DFT results

Task: estimate the transition-state theory on ωB97M-V//r²SCAN+rVV10 result for the reaction O-H* + HfCp2Cl2 → O-Hf(C5H5)2Cl* + HCl (HfCp2Cl2 = dichlorobis(cyclopentadienyl)hafnium) on methylated a-SiO$_2$ (SiOCH model) with 2.8 Si-CH$_3$ and 1.4 OH per nm² (1.45 nm² supercell, gas pressure 10 Pa) (remark: r2SCAN+rVV10 missed its lab check on sticking probabilities; one patch of a glass that a learned potential made; the slab may have a lower form).
Answer: log10 of the net turnover frequency in s⁻¹ at 150 °C, neglecting competing reactions 0.7, log10 of the net turnover frequency in s⁻¹ at 250 °C, neglecting competing reactions 0.1, log10 of the net turnover frequency in s⁻¹ at 350 °C, neglecting competing reactions -0.4 and log10 of the net turnover frequency in s⁻¹ at 450 °C, neglecting competing reactions -0.7